First-principles data

Li2TaNbO6 in R3 by PBEsol -> hole mass (harmonic mean over directions) 2.109 m_e
Au6HgSn in R-3m by SevenNet-l3i5 (machine-learned potential) -> volume 19.5 Å³ per atom